acidic hydrolysis of Si(SiH₃)₃–F (a cluster model for Si after halogen-based etching) at its Si–F bond by H₃O⁺ in water, adduct-free direct pathway, 1 M etchant, 3 added explicit waters by r2SCAN-D4/SMD//B3LYP-D4 (remark: this method missed its lab check; the change with temperature is unreliable; a structure keeps a stray imaginary mode; rough, as its top isn't a saddle; probably too high, as the hydronium must stay beside the bond) → per-bond log10 TST rate (rate in s⁻¹) for 1 M etchant at T = 80 °C -2.2, per-bond log10 TST rate (rate in s⁻¹) for 1 M etchant at T = 160 °C -1.1
a-InGaZnO₄ model prepared by cooling at 3 K/ps, O atom (neighbours Ga at 1.86 Å (which has 4 O), Zn at 2.00 Å (5 O), Zn at 2.09 Å (4 O), In at 2.11 Å (5 O); 3.54 Å from the defect) at interstitial H (charge -1; as H on metal; nearest metals Zn at 1.8 Å, In at 1.9 Å, Zn at 2.5 Å, In at 3.4 Å and Zn at 3.5 Å) by r2SCAN (remark: not checked against measurements; a learned potential made the glass; usually not the lowest form at this charge; includes a lasting rearrangement of the glass; without the cell's charged background, about 0.2 eV higher per unit of positive charge; with the core hole its sign may differ) → O 1s BE shift (initial state only) vs. mean O BE of the defect-free film 0.64 eV, initial-state chemical shift of the O 1s XPS binding energy from the same atom's defect-free value 0.53 eV
vapor-phase oxidative addition (OA) step IrCl(CO)₂ + HCl → IrHCl₂(CO)₂ by PW6B95-D3(BJ)//ωB97X-D3(BJ) (remark: the same calculation in ωB97M-V missed its lab check on transition metals' reaction enthalpies) → molar reaction enthalpy Δ_rH at T = 298 K -87.6 kJ mol⁻¹
amorphous In-Zn oxide (In:Zn = 1:1), In atom (bonded to 5 O; to 6 O without the defect; 2.47 Å from the defect) at an O vacancy (charge +2; the missing O was bonded to 2 In and 2 Zn; nearest metals Zn at 2.3 Å, In at 2.5 Å, In at 2.7 Å, Zn at 3.1 Å and Zn at 3.2 Å) by r2SCAN (remark: not checked against measurements; a learned potential made the glass; without the cell's charged background, about 0.2 eV higher per unit of positive charge; with the core hole its sign may differ) → In 1s BE shift (initial state only) vs. mean In BE of the defect-free film 0.51 eV, initial-state chemical shift of the In 1s XPS binding energy from the same atom's defect-free value 0.39 eV
amorphous HfO2 with 6.7 OH per nm², C atom (bonded to H and 2 C; one of 5 alike) of intact adsorbed PhSH, coverage 0.84 per nm² by PBEsol ΔSCF on r2SCAN+rVV10 geometries (remark: not checked against measurements; one small patch, and a learned potential made the glass) → core-level C 1s binding-energy shift (relative to C bonded to H and 2 C in gaseous PhSH, 1.39 and 1.40 Å from its heavy neighbours) -0.77 eV
HCO* on F-precovered Ir(111), 13.6 F nm⁻², supercell area of 1.03 nm² by rev-vdW-DF2 → d(C_ads–Ir_surf), shortest 2.00 Å, d(O_ads–Ir_surf), shortest 2.11 Å, internal C-H bond length of the adsorbate 1.11 Å, internal C-O bond length of the adsorbate 1.25 Å
an adlayer of Cp on N-terminated ε-TaN(10-11), 1.96 nm² cell by optB88-vdW//rev-vdW-DF2 (remark: not checked against measurements) → mean reaction energy per adsorbate for forming the adlayer from CH₄(g) and H₂(g), at 0.5 nm⁻² 3.69 eV, mean reaction energy per adsorbate for forming the adlayer from CH₄(g) and H₂(g), at 1.0 nm⁻² 3.69 eV, mean reaction energy per adsorbate for forming the adlayer from CH₄(g) and H₂(g), at 1.5 nm⁻² 3.73 eV, mean reaction energy per adsorbate for forming the adlayer from CH₄(g) and H₂(g), at 2.0 nm⁻² 3.77 eV, mean reaction energy per adsorbate for forming the adlayer from CH₄(g) and H₂(g), at 2.6 nm⁻² 3.88 eV, mean reaction energy per adsorbate for forming the adlayer from CH₄(g) and H₂(g), at 3.1 nm⁻² 3.93 eV
C in place of one Mo atom 2.1 Å below the Mo(110) surface, C relaxes off the site by rev-vdW-DF2 (remark: this method missed its lab check on pure metals; a host atom moved far off its site) → reaction energy for C substitution on the Mo site, consuming CH₄(g) and producing 2 H₂(g) and Mo(s) 3.06 eV, ΔE_seg (this site minus the equivalent site at 4.4 Å depth) -0.56 eV
H-terminated Si(100)-(2×1) with one H per dimer atom, reaction Si-H* + HfCp(NMe2)3 → Si-Hf(C5H5)(NMe2)2* + HNMe2 (ligand exchange on a hydrogen-ended surface), 1.18 nm² supercell by rev-vdW-DF2//r2SCAN+rVV10 (remark: not checked against measurements) → E_ads of the unreacted molecule (negative = bound) -0.64 eV, energy of the separated products relative to the separated reactants -0.12 eV, energy of reaction from isolated reactants to isolated products, at the best site identified -0.18 eV, ΔE_rxn from the separated reactants to the adsorbed products, prior to desorption -0.44 eV, desorption energy of the gas-phase product 0.32 eV
CH₃CH(CH₃)NC(CH₃)O* + O* → CH₃CH(CH₂)NC(CH₃)O* + OH* step on the (0001) surface of Co by optB88-vdW//rev-vdW-DF2 (remark: not checked against measurements) → reaction energy with each species adsorbed separately 0.40 eV
amorphous oxide with a metal composition of In:Ga:Zn = 1:4:1, O vacancy (charge +1; the missing O was bonded to 3 Ga; nearest metals Ga at 1.6 Å, Ga at 1.8 Å, Ga at 2.4 Å, Ga at 3.6 Å and Ga at 3.7 Å) by HSE06 on r2SCAN geometries (remark: not checked against measurements; a learned potential made the glass; this form is never the stable one in HSE06) → square root of the second central moment of the full EPR spectrum due to In, Ga and H hyperfine interactions 62.8 mT, square root of the second central moment of the full EPR spectrum due to In, Ga and H hyperfine interactions without the nucleus contributing most 32.0 mT, spin PR (fraction of the ~170-atom supercell) 0.038
initially bare Ru(0001), after adsorbing 11.9 H per nm², removal of one surface atom as Ru(g), 0.76 nm² cell by rev-vdW-DF2//r2SCAN+rVV10 (remark: not checked against measurements; an upper bound) → energy required for removal at the least strongly held site found, any ligands being taken from the surface 8.77 eV
Sc-doped rutile TiO₂ with 2 Sc replacing Ti and 2 interstitial Li per 8 formula units, lowest in energy of the arrangements tried, relaxed to σ_ij = 0, C2 space group, indexed on the ideal rutile cell with a ≤ b by r2SCAN+rVV10 (remark: not checked against measurements; the cell is polar, so this may be a frozen ferroelectric's response; undoped rutile TiO2 comes out much too soft; includes local shifts around the defects) → polarization P from ionic displacements and formal charges 14.5 μC/cm2
anatase (TiO₂), vacancy–Al defect pair (Va_O–Al_Ti), charge +2, spin 1/2, about C1 symmetry, nucleus: O with 3 Ti at 1.93 to 2.00 Å, 2.71 Å from the atom with the most spin by HSE06 (remark: the defect's images may have set the spin's place) → site-projected net spin of p character (PAW sphere) 0.032 electrons
aqueous SiF₃-OSi(OH)₃ + H₂PO₄⁻ reaction (Si–O cleavage, SiO₂ cluster model), 3 extra explicit H2O, [etchant] = 1 M, associative pathway by r2SCAN-D4/SMD//B3LYP-D4 (remark: this method missed its lab check) → ΔG_IM4 relative to the sum of the isolated reactants (adduct, T = 25 °C) -10.7 kJ mol⁻¹, Gibbs free energy of the fifth transition state (Si–O bond cleavage) relative to the separated reactants at 25 °C 3.5 kJ mol⁻¹, relative Gibbs energy of the post-reaction complex (25 °C, separated reactants as zero) -23.8 kJ mol⁻¹
gas-phase dissociation TaCl4(NEtMe) → TaCl3(NEtMe) + Cl by B2GP-PLYP-D3(BJ)//ωB97X-D3(BJ) (remark: not checked against measurements) → bond cleavage energy at 0 K 3.90 eV
RhAl (Pm-3m), free-standing 0.63 nm thick (110) film, 3 atomic layers, with 8 Cl atoms/nm² adsorbed in an ordered layer on the top face by r2SCAN → separation of atomic planes 1 and 2 from the top after relaxation 2.115 Å, separation of atomic planes 2 and 3 from the top after relaxation 2.069 Å
reaction Ti(CH3CH(CH3)O)2* → Ti(CH3CH(CH3)O)* + CH3CH(CH3)O* on Al-terminated γ-TiAl(110) by optB88-vdW//rev-vdW-DF2 (remark: the same calculation in rev-vdW-DF2 missed its lab check) → E_TS − E_IS, with the adsorbed reactant as initial state 1.29 eV
CH3CHCHC(CH3)O adsorbed on Co/Si-terminated CoSi(100) by rev-vdW-DF2 → d(C_ads–Co_surf), shortest 2.05 Å, d(O_ads–Si_surf), shortest 1.79 Å, d_max(C-C) within the adsorbate 1.51 Å, internal C-O bond length of the adsorbate 1.33 Å
HfZrO₄ (Pc), Ti dopant on a Hf site, polar orthorhombic phase, Hf and Zr in alternate (001) planes, charge -1, spin 1/2, about C1 symmetry, nucleus: Zr with 7 O at 2.05 to 2.25 Å, 3.42 Å from the atom with the most spin by PBEsol on HSE06 geometries (remark: not checked against measurements) → ⁹¹Zr quadrupole coupling constant C_Q -16.4 MHz
attack of aqueous H₃PO₄ that severs the Zn–O bond of Zn(OH)(H₂O)₂–OSn(OH)₃ (a molecular model of indium, gallium, zinc or tin oxides such as IGZO or ITO), microsolvated by 3 extra waters, 1 mol/L etchant, metal binds the entering ligand first by LC-ωPBE-D3(BJ)/SMD//B3LYP-D4 (remark: this method missed its lab check; includes the metal's uptake of water; the metal may hold too few waters; forms with a further bridge, which can be much lower, were left out) → G(reactant complex) − G(separated reactants) at 25 °C -116.4 kJ mol⁻¹, free energy of the Zn–O bond-forming transition state TS1 relative to the isolated reactants at 25 °C -105.1 kJ mol⁻¹, Gibbs free energy of the intermediate (bond intact, new non-water ligand on the metal) relative to the separated reactants at 25 °C -114.9 kJ mol⁻¹, Gibbs energy at 25 °C of the second transition state, where the zinc–oxygen bond breaks, referenced to infinitely separated reactants -105.5 kJ mol⁻¹, relative Gibbs energy of the post-reaction complex (25 °C, separated reactants as zero) -113.0 kJ mol⁻¹
adsorbate-free Ta(110) surface, ordered monolayer of the phosphonic acid C4H11O3P (R-PO(OH)2 → RPO3H* + ½ H2, R = butyl), 4.35 × 10¹⁴ molecules/cm², 1 per cell by optB88-vdW on rev-vdW-DF2 geometries (remark: not checked against measurements) → per-molecule reaction energy ΔE_r (from the uncoated surface and gaseous reactant, ΔE_r < 0 favorable) -3.59 eV
the aqueous cleavage of the Si-O bond of Si(OSiH3)2F-OSiH3 (a cluster model of SiO2) by water (helped by HF), 3 further explicit waters, etchant at 1 mol/L, an alternative to the lowest path found, associative path by r2SCAN-D4/SMD//B3LYP-D4 (remark: this method missed its lab check) → Gibbs free energy barrier at 25 °C (largest rise from the reactants or any preceding minimum) 62.9 kJ mol⁻¹
rutile-type TiO₂ with 1 N and 1 F substituted on the O sublattice per 16-formula-unit cell, lowest arrangement found, stress-free, space group Fmm2, the ideal rutile cell's axes a ≤ b, single domain at 0 K and fixed strain by PBEsol (remark: the same calculation in r2SCAN+rVV10 missed its lab check; functionals disagree on how polar it is; the cell is polar, so this may be a frozen ferroelectric's response; undoped rutile TiO2 comes out much too soft) → effective k value along c over ±1 MV/cm 309, induced polarisation along the c axis at 1 MV/cm 27.29 μC/cm2, energy storage density at 1 MV/cm along c 8.89 J/cm³
Ta₂N (P3̄1m), Mo dopant on a Ta site by r2SCAN (remark: not checked against measurements) → solution energy of Mo relative to bulk Mo and bulk Ta 1.07 eV
reaction SbBr₂(g) + e⁻ → SbBr(g) + Br⁻(g) by B2GP-PLYP-D3(BJ)//ωB97X-D3(BJ) (remark: not checked against measurements) → thermochemical threshold at 0 K -0.58 eV
the aqueous cleavage of the Si-O bond of Si(CH3)3-OSi(OH)3 (a cluster model of a silylated oxide or low-k film) by HF, 3 further explicit waters, etchant at 1 mol/L, associative path by ωB97M-V/SMD//B3LYP-D4 (remark: this method missed its lab check) → electronic energy of the reactant complex relative to the isolated reactants -44.0 kJ mol⁻¹, electronic energy of TS1 (Si–F bond formation and 2 H transfers) relative to the separated reactants 42.7 kJ mol⁻¹, relative electronic energy of the adduct intermediate (separated reactants set to zero) 37.7 kJ mol⁻¹, electronic energy of the second transition state (Si–O bond breaking with 2 hydrogen transfers) with respect to the isolated reactants 41.9 kJ mol⁻¹, ΔE_elec of the product complex vs. separated reactants -48.6 kJ mol⁻¹
reaction TaCl₄Br(g) → TaCl₄(g) + Br(g) by PBE0-D3(BJ)//ωB97X-D3(BJ) (remark: not checked against measurements) → bond cleavage energy at 0 K 2.97 eV
polar orthorhombic (Pca21) ZrO2 with Gd on 6.25% of the cation sites and compensating vacancies on 1.56% of the O sites, (001) film at -3% biaxial strain, one quasi-random Zr30Gd2O63 cell by r2SCAN (remark: not checked against measurements) → tr(ε^S)/3 (static, relative) 28.8, film k value (static, out-of-plane, fixed strain) 39.1, average ion-clamped dielectric constant ε_∞ 4.98, long-axis (a) static dielectric constant, strain-clamped 20.3, ε_b at fixed strain (static) 26.9, static dielectric tensor component ε_33 at fixed strain, with 3 along the polar axis c 39.1
an isolated pair of neutral Mo and Ru atoms, lowest electronic state found, head-on collision, by centre-of-mass energy by scalar-relativistic r2SCAN (remark: not checked against measurements) → r_min at 1 eV 1.650 Å, r_min at 3 eV 1.598 Å, r_min at 10 eV 1.484 Å, r_min at 30 eV 1.327 Å, r_min at 100 eV 1.112 Å, r_min at 300 eV 0.904 Å
w-AlN, B interstitial, defects of charge +3, no scattering by free electrons or holes, mean over crystal directions by r2SCAN + T-matrix and Boltzmann transport (remark: this method missed its lab check on dopants that give free carriers; the defect's scattering is probably a little low) → phononic thermal conductivity at 300 K with 1 × 10¹⁷ defects per cubic centimeter 343 W m-1 K-1, κ_lat(300 K) at a defect concentration of 1×10¹⁸ cm⁻³ 334 W m-1 K-1, phonon thermal conductivity at 300 K and a defect density of 1 × 10¹⁹ cm⁻³ 271 W m-1 K-1, lattice thermal conductivity κ_L (300 K, 1e20 defects/cm³) 136 W m-1 K-1, κ_L at 300 K with 1 × 10²¹ defects/cm³ 50.0 W m-1 K-1
polar orthorhombic (space group No. 29) Hf₀.₅Zr₀.₅O₂ co-substituted with La (6.25% of cation sites) and Ti (3.12% of cation sites) plus compensating O-site vacancies (1.56% of O sites), cell relaxed to zero stress, single Zr₁₅Hf₁₄La₂TiO₆₃ SQS, all units switched together through Pbcm, oxygen penetrating the cation planes by LDA (remark: not checked against measurements) → barrier height for polarization switching 129.7 meV per formula unit, energy of the switched state relative to the initial state, with the dopant sites unchanged 5.2 meV per formula unit, spontaneous polarisation along c, taken as half the switched charge 66.6 μC/cm2